Compound & Symmetry & System & Theory & Remark & Total magnetic moment per cell [μ_B] \\
\hline
orthorhombic CaMg14Mn & Amm2 & neutral interstitial carbon atom (C_i), 32 atoms per supercell & r²SCAN & doubtful & 7.644 \\